Simulation summary

- SrAg<sub>6</sub>F<sub>8</sub> (No. 148), ε_[1-100] = +1.5%, uniaxial: GGA-PBEsol lowest zone-center optical phonon frequency (negative if imaginary) 37.37 cm-1
- NaNO<sub>2</sub> (No. 44), under 2.5 GPa: PET-OMat-S (machine-learned potential) lowest zone-center optical phonon frequency (negative if imaginary) 142.4 cm-1
- RbTaO<sub>3</sub> (No. 148), lattice parameters set to KTaO<sub>3</sub> values: r²SCAN lowest zone-center optical phonon frequency (negative if imaginary) 92.69 cm-1
- YAlPAs (No. 9): GGA-PBEsol lowest zone-center optical phonon frequency (negative if imaginary) 82.92 cm-1
- Hg₅SSeTe₃ (No. 160), uniaxial strain ∥ [0001]: +2%, transverse dimensions constant: SOGGA lowest zone-center optical phonon frequency (negative if imaginary) 16.17 cm-1
- β1-Cu<sub>3</sub>Al: GGA-PBEsol lowest zone-center optical phonon frequency (negative if imaginary) 161.7 cm-1
- ordered Cd<sub>0.75</sub>Hg<sub>0.25</sub>Se (No. 160): r²SCAN lowest zone-center optical phonon frequency (negative if imaginary) 20.65 cm-1
- ordered AlAs<sub>0.5</sub>Sb<sub>0.5</sub> (No. 160): PET-MAD-S 1.6 (machine-learned potential) lowest zone-center optical phonon frequency (negative if imaginary) 61.59 cm-1, Tr(κ<sub>L</sub>)/3 at 300 K 38.27 W/(m·K), κ<sub>L</sub> perpendicular to c at 300 K 40.89 W/(m·K), c-axis component of the lattice thermal conductivity tensor at 300 K 33.04 W/(m·K), average lattice thermal conductivity of the isotopically pure crystal at 300 K 38.95 W/(m·K)